Formula  Space group  Functional  Remark  Shortest wavelength at which a waveguide's dispersion is anomalous [nm]
Ba$_3$Nb$_2$O$_8$  #148  MPB, on r2SCAN with the gap of HSE06  -  604
Ba$_2$YInTe$_5$  #36  MPB, on r2SCAN with the gap of HSE06  -  1061
Bi$_4$Ta$_2$O$_{11}$  #2  MPB, on r2SCAN with the gap of HSE06  -  627
Ca$_5$Al$_2$Sb$_6$  #55  MPB, on r2SCAN with the gap of HSE06  the shortest wavelength that was tried  2170